Ce2SeS [P4/mmm] by r²SCAN+rVV10 (remark: the magnetic order is undecided) => total magnetic moment per atom 0.00 μB per atom
wurtzstannite Cu2HgGeS4 by r2SCAN => total magnetic moment per atom 0.00 μB per atom
Hf2TiN [Immm] by r²SCAN+rVV10 => total magnetic moment per atom 0.00 μB per atom
Y5Ir19P12 [P-62m] by r2SCAN => total magnetic moment per atom 0.00 μB per atom
Cu3InO6 [R-3m] by r2SCAN => total magnetic moment per atom 0.00 μB per atom
Nb5GaSn2 [I4/mcm] by r2SCAN => total magnetic moment per atom 0.00 μB per atom
Ag2CdSnTe4 [I-4] by r²SCAN+rVV10 => total magnetic moment per atom 0.00 μB per atom
Ga4SnSb2Se [I-4] by r²SCAN+rVV10 => total magnetic moment per atom 0.00 μB per atom
SrAg2SiSe4 [I222] by HSE06 => total magnetic moment per atom 0.00 μB per atom
VNi47Ge16 [I4/mmm] by r2SCAN => total magnetic moment per atom 0.06 μB per atom
Y16Mo15PoO48 [P-1] by r²SCAN+U => total magnetic moment per atom 0.05 μB per atom
VFeAs2 [P2_1/m] by r2SCAN => total magnetic moment per atom 0.00 μB per atom